* Ga4In3Mg2 in P-1, No. 2: DFT-r2SCAN N(EF) 0.36 per eV per atom
* IrTi6C4 in Cmcm, No. 63: DFT-r2SCAN N(EF) 0.26 per eV per atom
* AlZn3Au4Y2 in P-4m2, No. 115: DFT-r2SCAN N(EF) 0.47 per eV per atom
* Rb4InGe3Br12 in Im-3m: r²SCAN+rVV10 N(EF) 0.095 per eV per atom
* Ca2Cu2Sn in Immm: DFT-r2SCAN N(EF) 0.29 per eV per atom
* SnGaSe in R-3m, No. 166: r²SCAN+rVV10 N(EF) 0.20 per eV per atom
* Al2AgCr in P4/mmm, No. 123: DFT-r2SCAN N(EF) 0.24 per eV per atom
* WVNbTa in F-43m, No. 216: DFT-r2SCAN N(EF) 0.84 per eV per atom
* Al5GaZn in P4/mmm, No. 123: DFT-r2SCAN N(EF) 0.37 per eV per atom
* NiWB in Pnma, No. 62: DFT-r2SCAN N(EF) 0.55 per eV per atom
* Co2Zr9P4 in P4/mbm, No. 127: DFT-r2SCAN N(EF) 0.58 per eV per atom
* Ir2RhHf in P4/mmm, No. 123: DFT-r2SCAN N(EF) 0.68 per eV per atom
* YPtGa6 in P4/mmm: DFT-r2SCAN N(EF) 0.26 per eV per atom
* Pd3BaTe2 in C2/m, No. 12: DFT-r2SCAN N(EF) 0.47 per eV per atom
* Ra3Al2Ge2 in Immm: DFT-r2SCAN N(EF) 0.39 per eV per atom
* TaSnS3 in Pnma, No. 62: r²SCAN+rVV10 N(EF) 0.38 per eV per atom
* Ta5Ge3 in I4/mcm, No. 140: DFT-r2SCAN N(EF) 0.41 per eV per atom
* Zn18Al11 in Cm: DFT-r2SCAN N(EF) 0.29 per eV per atom
* V2CS in R-3m, No. 166: DFT-r2SCAN N(EF) 0.43 per eV per atom
* CoMn2 in Pnma, No. 62: DFT-r2SCAN N(EF) 0.70 per eV per atom
* Sn4AuPd5 in Immm, No. 71: DFT-r2SCAN N(EF) 0.37 per eV per atom
* CoLaCa in P-3m1, No. 164: DFT-r2SCAN N(EF) 0.65 per eV per atom
* AlMnNi2 in P4/mmm, No. 123: DFT-r2SCAN N(EF) 0.33 per eV per atom
* Bi3InPd4Sr2 in P-4m2, No. 115: r²SCAN+rVV10 N(EF) 0.51 per eV per atom